Simulation summary

Calculations on the band of the bend of OH bonded to Si (the higher in wavenumber of 2 such; one mode per cell) at the reacting site after the step O-H* + SiMe3(NMe2) → O-SiMe3* + HNMe2 on (0001) surface of α-quartz SiO2 bearing 9.7 geminal silanols per nm² (1.4 nm² supercell) with rev-vdW-DF2 (remark: not checked against measurements; the product may have lower forms) yield an infrared intensity (per cell, field normal to the surface) of 3.8 km/mol.
With GGA-PBEsol, we obtain for the band of the antisymmetric Ga-N stretch of N bonded to three Ga and Mo (mixed with the Ga-N stretch of N bonded to three Ga and Mo; the 2nd highest in wavenumber of 3 such; one mode per cell) at the reacting site after the step MoO2Cl2 → MoO2Cl* + Cl* on uncovered GaN(10-10) (1.0 nm² supercell) (remark: not checked against measurements; the product may have lower forms; rough, from few k-points) an infrared intensity (per cell, summed over both in-plane directions) of 280 km/mol.
Calculations on the band of the bend of NH bonded to two Si (one mode per cell) at the reacting site after the step N-HfCl3* + N2H4 → N-HfCl2(NHNH2)* + HCl (earlier: HfCl4 binds at N-H and loses Cl as HCl) on NH2/NH-terminated β-Si3N4(0001) (6.0 NH2 nm⁻², 6.0 NH nm⁻²) (1.5 nm² supercell) with r2SCAN+rVV10 (remark: not checked against measurements; the product may have lower forms) yield an infrared intensity (per cell, field normal to the surface) of 4.2 km/mol.
Calculations on the band of the symmetric As-H stretch of AsH2 bonded to Si (mixed with the Si-H stretch of SiH bonded to three Si; one mode per cell) at the reacting site after the step AsH3(g) → AsH2* + H* (at two bonded surface atoms (bare Si and bare Si)) on otherwise hydrogen-terminated Si(110) surface (1.3 nm² supercell) with GGA-PBEsol (remark: not checked against measurements; the product may have lower forms) yield an infrared intensity (per cell, field normal to the surface) of 3.4 km/mol.
Calculations on the band of the bend of OH bonded to two Zn (mixed with the bend of OH bonded to Ga and In; the lower in wavenumber of 2 such; one mode per cell) at the reacting site after the step O-H* + O-WF5* → (O)2WF4* + HF (earlier: WF6 binds at O-H and loses F as HF) on InGaZnO4 (amorphous, surface OH: 6.9 nm⁻²) (1.2 nm² supercell) with r2SCAN+rVV10 (remark: not checked against measurements; one small patch, and a learned potential made the glass; the product may have lower forms) yield an infrared intensity (per cell, field normal to the surface) of 0.4 km/mol.
Calculations on the band of the antisymmetric Si-C stretch of CH3 bonded to Si (mixed with the rock of CH3 bonded to Si; skeletal bend at Si bonded to two C, N and O; the higher in wavenumber of 2 such; one mode per cell) at the reacting site after the step SiMe2(NMe2)2 → SiMe2(NMe2)* + NMe2* on clean alpha-Al2O3 (0001) (1.4 nm² supercell) with GGA-PBEsol (remark: not checked against measurements; other bonds also changed, which the equation doesn't show; the product may have lower forms) yield an infrared intensity (per cell, field normal to the surface) of 0.5 km/mol.
With GGA-PBEsol, we obtain for the band of the bend of OH bonded to two Hf (the 2nd highest in wavenumber of 3 such; 3 modes per cell) at the reacting site after the step O-H* + O-MoO2Cl* → (O)2MoO2* + HCl (earlier: MoO2Cl2 binds at O-H and loses Cl as HCl) on hydroxylated monoclinic HfO2(001), with 7.6 bridging OH per nm² (1.1 nm² cell) (remark: not checked against measurements; the product may have lower forms; rough, from few k-points) an infrared intensity (per cell, summed over both in-plane directions) of 500 km/mol.
Calculations on the band of the rock of CH3 bonded to C (mixed with the wag of CH2 bonded to C and three Mo; C-C stretch of CH3 bonded to C; the higher in wavenumber of 2 such; one mode per cell) at the reacting site before the step Et* → CH2=CH2* + H* (earlier: Et is adsorbed alone) on adsorbate-free Mo(110) (1.1 nm² supercell) with rev-vdW-DF2 (remark: not checked against measurements) yield an infrared intensity (per cell, field normal to the surface) of 0.0 km/mol.
Calculations on the band of the C-H stretch of CH bonded to two C and Pt (the lower in wavenumber of 2 such; one mode per cell) at the reacting site after the step Pt(MeCp)Me3 → Pt(MeCp)Me2* + Me* on Ru(0001), with a quarter layer of O in hcp hollows (2×2) (1.0 nm² supercell) with r2SCAN+rVV10 (remark: not checked against measurements; the product may have lower forms) yield an infrared intensity (per cell, field normal to the surface) of 0.5 km/mol.
Calculations on the band of the rock of CH3 bonded to Si (mixed with the antisymmetric Si-C stretch of CH3 bonded to Si; the 3rd highest in wavenumber of 3 such; 2 modes per cell) at the reacting site after the step O-H* + SiMe3(NMe2) → O-SiMe3* + HNMe2 on hydroxylated (111) surface of bixbyite In2O3 with a bridging OH density of 3.4 nm⁻² (1.8 nm² supercell) with GGA-PBEsol (remark: not checked against measurements; the product may have lower forms) yield an infrared intensity (per cell, field normal to the surface) of 0.1 km/mol.
Calculations on the band of the C-H stretch of CH3 bonded to N (the higher in wavenumber of 2 such; one mode per cell) at the reacting site after the step Ge-H* + Hf(NEtMe)4 → Ge-NEtMe* + HfH(NEtMe)3 on Ge(100)-(2×1), with one H on each dimer atom (1.3 nm² cell) with GGA-PBEsol (remark: not checked against measurements; the product may have lower forms; rough, from few k-points) yield an infrared intensity (per cell, summed over both in-plane directions) of 15 km/mol.
With r2SCAN+rVV10, we obtain for the band of the torsion of CH3 bonded to Si (mixed with the rock of CH3 bonded to Si; one mode per cell) at the reacting site after the step SiMe3(NMe2) → SiMe3* + NMe2* on bare β-Ga2O3(010) (1.4 nm² cell) (remark: not checked against measurements; the product may have lower forms; less sure, as it couples to atoms that were held) an infrared intensity (per cell, field normal to the surface) of 0.7 km/mol.
With GGA-PBEsol, we obtain for the band of the Hf-N stretch of NH bonded to Al and Hf (one mode per cell) at the reacting site after the step N-H* + N-Hf(NH2)3* → (N)2Hf(NH2)2* + NH3 (earlier: HfCl4 binds at N-H and loses Cl as HCl, then NH3 replaces the grafted group's Cl with NH2, releasing HCl (three times)) on saturated AlN(10-10) with one Al–NH2 bond per topmost Al and one N–H bond per topmost N (0.9 nm² supercell) (remark: not checked against measurements; the product may have lower forms; less sure, as it couples to atoms that were held) an infrared intensity (per cell, field normal to the surface) of 13 km/mol.
Calculations on the band of the antisymmetric deformation of GeH3 bonded to Si (2 modes per cell) at the reacting site after the step GeH4(g) → GeH3* + H* (at the two atoms of one dimer (bare Si and bare Si)) on clean Si0.25Ge0.75(001)-(2×1) surface (2.5 nm² supercell) with GGA-PBEsol (remark: not checked against measurements; the product may have lower forms) yield an infrared intensity (per cell, field normal to the surface) of 1.3 km/mol.